DFT results

* self-trapped holes (a peroxide at charge +2) in amorphous In-Zn oxide (In:Zn = 1:3), Fermi level at the conduction band minimum, against the perfect film: hybrid DFT (HSE06) (remark: a learned potential made the glass; not checked against measurements, and a related check on crystals missed) standard deviation over sites at the top of the valence band of the formation energy (charge +2) 0.50 eV
* am-In<sub>2</sub>O<sub>3</sub>, O atom (of a hydroxyl; neighbours In at 2.20 Å (which has 5 O), In at 2.24 Å (6 O), In at 2.35 Å (6 O); H at 0.990 Å; 0.99 Å from the defect) at interstitial H (charge -1; as a hydroxyl; nearest metals In at 2.6 Å, In at 2.7 Å, In at 2.8 Å, In at 2.9 Å and In at 3.0 Å): LAK on r2SCAN geometries (remark: such values missed their lab check; a learned potential made the glass; metals trap two of the electrons, and in HSE06 such forms are almost never as stable as charge +1; includes a lasting rearrangement of the glass) nuclear quadrupole coupling constant C_Q of ¹⁷O -4.94 MHz, quadrupolar asymmetry parameter η<sub>Q</sub> 0.39
* solid Cu(C8H15N2)2 (C8H15N2 has SMILES CC[N-]C(C)=CC(C)=NC), molecular crystal, space group P-1, 4 formula units per primitive cell: rev-vdW-DF2 calculated density 1.309 g/cm^3
* 1L-MoS<sub>2</sub> after S → Cl exchange of 11.5 S per nm², 1.40 nm² cell: r2SCAN+rVV10 Q<sub>Bader</sub> (mean, before modification) of surface Mo that ends up bonded to 3 added Cl 1.33 e, ⟨q<sub>Bader</sub>⟩ after modification, surface Mo coordinated by 3 added Cl 1.25 e, ⟨d(Mo–S)⟩ of the intact back bonds before modification for surface Mo bonded to 3 of the added Cl atoms 2.403 Å, average backbond length to S after the modification for surface Mo bound to 3 of the added Cl (intact backbonds only) 2.411 Å
* zinc-blende InP (space group F-43m), Er on In's site: hybrid DFT (HSE06) only thermodynamically stable charge state 0.00 e
* ZrHfO<sub>4</sub> (space group #4), Zn<sub>Hf</sub> defect, an ordered alloy: r2SCAN with HSE06 band edges (remark: a further charge may be stable) max. stable charge state q 0.00 e, lowest value of q among the stable charge states -2 e
* bare (10-10) face of AlN, surface Al atom (bonded to 3 N, and to Cl of the adsorbate; 0.1 Å above the adsorbate-free surface's top heavy atom) beside reacted BCl3 (split into BCl2 (on Al and N) and Cl (on Al)), coverage 1.08 per nm²: PBEsol ΔSCF on r2SCAN+rVV10 geometries (remark: its lab check passed, but had no case like this; other products may be lower) Al 2p3/2 chemical shift referenced to the substrate's own Al 2p3/2 line 0.14 eV
* amorphous Ta<sub>2</sub>O<sub>5</sub> surface with an OH density of 4.7 nm⁻², reaction O-H* + Ru(EtCp)2 → O-Ru(EtCp)* + EtCpH (Ru(EtCp)2 = bis(ethylcyclopentadienyl)ruthenium) at a full inhibitor layer of aniline (bound by aniline + OH* → C6H6N* + H2O; 3.9 per nm²), less one molecule per cell,, 1.27 nm² cell: rev-vdW-DF2//r2SCAN+rVV10 (remark: not checked against measurements; crowded by its periodic images; from a constrained structure, not a true saddle; one patch of a glass that a learned potential made; the slab has a lower form) ΔE‡ (from the adsorbed state) 1.11 eV
* WSi<sub>2</sub> (space group #139), brittle cleavage parallel to the (001) crystallographic plane, C11b structure, cut between atomic planes 1.32 Å apart, with Si outermost on both sides: r2SCAN+rVV10 on r2SCAN geometries (remark: not checked against measurements) relaxed work of separation W<sub>sep</sub> in the 1×1 surface cell (both surfaces combined) 5.93 J/m², sum of the unrelaxed surface energies of the two cleavage faces (γ<sub>1</sub> + γ<sub>2</sub>) 6.01 J/m², critical stress σ<sub>c</sub> for rigid cleavage, estimated at the r²SCAN peak-stress opening 38.8 GPa
* Si_Ni in NiSi(010) (Ni/Si termination, site depth 0.1 Å), axes b < a < c: rev-vdW-DF2 Δz of Si from the topmost clean-surface atoms (positive outward) 0.22 Å, Si off-centering distance 0.34 Å, nearest Si–Ni separation 2.30 Å, r(Si–Si) to the nearest neighbouring Si atom 2.41 Å, net charge on silicon (Bader partitioning) 0.19 e, maximum atomic displacement d<sub>max</sub> in the host 0.95 Å
* Mo (space group #229), freestanding 0.73 nm (111) film, 8 atomic layers, with 5.8 Cl atoms/nm² adsorbed in an ordered layer on the top face, 300 K, current along [1-21]: PBEsol on rescaled r2SCAN geometries (remark: not checked against measurements) width-normalised Sharvin conductance G<sub>Sh</sub>/W 5.63 G₀/nm, G<sub>ballistic</sub>/A 0.603 ×10¹⁵ S/m², Sharvin conductance per unit area relative to the bulk value 0.472, conductivity relative to bulk at the same constant relaxation time 0.147, ballistic conductance relative to the clean film along the same crystal direction 0.789
* boron at the Σ7 (321)[-111] symmetric tilt grain boundary in body-centered cubic tungsten, one solute atom per 0.94 nm²: DFT (PBEsol) (remark: only its sign in r2SCAN was checked against measurements) Rice-Wang strengthening energy per solute atom (positive = strengthening, negative = embrittling), solute left at its as-cleaved site 0.88 eV
* OsTiP (space group #189), r2SCAN structure: r2SCAN+SOC + Boltzmann transport with a constant relaxation time (remark: the same calculation in r2SCAN missed its lab check on Hall coefficients for a constant mean free path; a component's sign depends on the scattering that is assumed; so anisotropic that a polycrystal's value can lie far from the mean) ordinary Hall coefficient R<sub>0</sub> at 295 K in a weak field parallel to a (negative for electron-like carriers) -0.953 ×10⁻¹⁰ m³/C, normal Hall coefficient at 295 K in a weak magnetic field parallel to c (negative for n-type conduction) 12.2 ×10⁻¹⁰ m³/C, orientation-averaged normal Hall coefficient at 295 K (low field, negative for n-type conduction) 3.43 ×10⁻¹⁰ m³/C
* gas-phase ion-pair formation e⁻ + BH3(PMe3) → BH2(PMe3)⁺ + H⁻ + e⁻: PBE0-D3(BJ)//ωB97X-D3(BJ) (remark: not checked against measurements) thermochemical threshold at 0 K 9.12 eV
* gaseous NbEtF4, name: ethyltetrafluoroniobium: ωB97M-V//ωB97X-D3(BJ) E(cation, optimized) − E(cation, neutral geometry) -1.36 eV, anion relaxation energy (E<sub>relaxed</sub> − E<sub>neutral</sub> geometry) -0.65 eV
* gaseous CoBr, name: cobalt monobromide: ωB97X-D3(BJ) net Hirshfeld charge on the Co atom 0.29 e, net Hirshfeld charge on the Br atom -0.29 e, Hirshfeld atomic spin population of cobalt 1.95, Hirshfeld atomic spin population of bromine 0.05